DFT results

Compound; Space group; Case; Method; Remark; Ballistic conductance per width [G₀/nm]; Ballistic conductance per cross-sectional area [×10¹⁵ S/m²]; Ratio to the bulk's ballistic conductance per area; Ratio to the bulk's conductivity (at the same constant relaxation time)
NiSi; Pnma, no. 62; unsupported (100) film with a thickness of 3.07 nm, made, 48-atomic-layer slab, both surfaces Si-terminated, unrelaxed spacing of 0.87 Å to the subsurface Ni layer, T = 300 K, transport along [001]; RPBE on rescaled r2SCAN geometries; not checked against measurements; 15.9; 0.395; 0.806; 0.575